trigonal Pt3Se4Te2 (space group P3m1, trigonal) by rev-vdW-DF2 -> density of states within about 0.2 eV of the Fermi level 0.347 states/eV per atom
monoclinic CoNiSi2(100) surface (space group P2_1, monoclinic), 13.2 Å thin film by DFT (PBEsol) -> density of states within about 0.2 eV of the Fermi level 0.339 states/eV per atom
tetragonal Zr2N(100) surface (space group P4_2/mnm, tetragonal), 8.1 Å thin film by r2SCAN meta-GGA -> density of states within about 0.2 eV of the Fermi level 0.899 states/eV per atom
rhombohedral Hf2CO(10-10) surface (space group R-3m, rhombohedral), 4.7 Å thin film by DFT (PBEsol) -> density of states within about 0.2 eV of the Fermi level 0.469 states/eV per atom
IrCoNiSi6 (space group I4mm) by DFT (PBE) -> density of states within about 0.2 eV of the Fermi level 0.277 states/eV per atom
monoclinic NiCu6(100) surface (space group C2/m, monoclinic), 4.1 Å thin film by DFT (PBEsol) -> density of states within about 0.2 eV of the Fermi level 0.473 states/eV per atom
W3Mo2 (space group C2/m), (001) surface, 5.0 Å film by PW91 -> density of states within about 0.2 eV of the Fermi level 0.985 states/eV per atom
tetragonal Ta3Mo3N4 (space group P4mm, tetragonal) by r2SCAN meta-GGA -> density of states within about 0.2 eV of the Fermi level 0.313 states/eV per atom
tetragonal ZnSnSb2(001) surface (space group P-4m2, tetragonal), 18.8 Å thin film by DFT (PBEsol) -> density of states within about 0.2 eV of the Fermi level 0.288 states/eV per atom
orthorhombic NiGe (space group Pnma, orthorhombic) by r2SCAN meta-GGA -> density of states within about 0.2 eV of the Fermi level 0.272 states/eV per atom
rhombohedral ordered Hf0.5Zr0.5Se2 (space group R-3m, rhombohedral) by DFT (PBEsol) -> density of states within about 0.2 eV of the Fermi level 0.359 states/eV per atom
Y2Al2GeSi (space group Amm2) by DFT (PBE) -> density of states within about 0.2 eV of the Fermi level 0.272 states/eV per atom